CeBr3Cl (C2/m) | r2SCAN+rVV10 | b-axis hole effective mass 1.8 m0 | hole effective mass at 8° from [10−1] 2.4 m0 | hole effective mass at 17° from [101] 5.4 m0